Calculated properties

Q: What does r²SCAN+rVV10 give for a bilayer of MoSiGeN4 (N-Ge-N-Mo-N-Si-N from the bottom) on MoSi2N4 midway between AbBcBbA BcCaCcB and AbBcBbA CaAbAaC stacking (stacking sequence read from the bottom up, capital letters denote anions, lattice-matched by strain) (remark: not checked against measurements)?
A: The relative energy with respect to AbBcBbA BcCaCcB stacking is 15.76 meV per unit cell, the interlayer separation measured between the facing planes of atoms is 3.011 angstrom and the potential step ΔV (upper minus lower vacuum) is 585.0 mV.